## (100) monoclinic Pt2Pd3 surface (space group C2/m, No. 12), film 8.1 angstroms in thickness
PBE results
theoretical band-gap energy: 0.0 eV

## (100) tetragonal LiBeAs surface (space group P4/nmm, No. 129), film 11.3 angstroms in thickness
LDA results
remark: doubtful: it includes the strain energy of another functional's geometry
surface energy per unit area: 0.7 J m-2

## Cs2PbSnI4Br2 (space group Pmmm)
r2SCAN results
mh* (harmonic average over directions): 0.070 m_0

## GdAgS2 (space group R3m), (11-20) surface, 6.6 Å film
PBE results
mean distance to the closest neighbouring atom: 2.513 angstrom
vertical distance between the film's topmost and bottommost nuclei: 4.791 angstrom
shortest interatomic distance d_min: 2.443 angstrom

## monoclinic ordered In0.6Ga0.4P0.6Sb0.3As0.1 (space group Pm, No. 6)
PBEsol results
remark: doubtful: it includes the strain energy of another functional's geometry
mixing energy relative to In3Ga2P3As2 and In3Ga2P3Sb2 in the Cm structure: -1.570 meV atom⁻¹

## LiGeTaO5 (space group C2/c), Ga substituting for Ge, 1 in 4
SevenNet-0 (machine-learned potential) results
substitution energy E_sub: 0.9 eV

## HfSnO4 (space group P-3m1), N substituting for O (next to 3 Sn), 1 in 16
MACE-MPA-0+D3(BJ) (machine-learned potential) results
substitution energy E_sub: 4.7 eV

## orthorhombic Ba2SnPbHf4O12 (space group Pmm2, No. 25)
PBE results
electron effective mass m*: 1.02 m_0

## (100) orthorhombic ordered Cd0.5Hg0.5S surface (space group Pca2_1, No. 29), film 3.6 angstroms in thickness
r2SCAN results
ionization potential (IP): 5.7 eV

## (001) rutile SnO2 surface (space group P4_2/mnm, No. 136), film 8.0 angstroms in thickness
HSE06@PBE results
conduction band minimum below the vacuum level: 5.7 eV
lab value: SnO2 (P42/mnm): electron affinity = 4.8 eV

## diaspore (HAlO2), Mg substituting for Al, with 12.5% magnesium
PBEsol results
remark: doubtful: the moment doesn't fit the electron count, so bands are partly filled on this k-mesh
net μ_spin per cell: 0.831 μ_B
maximum site-projected spin moment: 0.158 μ_B

## trigonal ordered Hf0.5Zr0.5S0.5Se1.5 (space group P3m1, No. 156), Te substituting for Se (site 1 of 3), 1/12 substitution
PBE+D3(BJ) results
theoretical energy of the lowest unoccupied state relative to the highest occupied state: 0.036 eV